DFT results

| Compound | System | Functional | Remark | Thermodynamic transition level ε(+1/-1) relative to the 4H-SiC valence band maximum [eV] |
|---|---|---|---|---|
| interstitial H near the interface of SiO2 on the polar faces of 4H-SiC (model 3) | 5.0 Å into the 4H-SiC from interface 1, the Si face, (0001), of 4H-SiC against SiO2, bonded to 1 C + 1 Si at charge +1, bonded to 4 Si at charge -1 | TASK | one site in one model; its depth differs with its charge; the same calculation in HSE06 missed its lab check | 1.56 |